Computed values

With HSE06 on r²SCAN+rVV10 geometries, we obtain for a slab model of the monoclinic HfO2 (010) surface (P21/c, free-standing, 8 cation layers) (uncovered surfaces) (remark: not checked against measurements; the k-mesh can miss a band edge) an ionisation energy (mean of both faces) of 9.05 eV, a χ (mean of both faces) of 3.60 eV and a theoretical E_gap (counting any surface states) of 5.45 eV.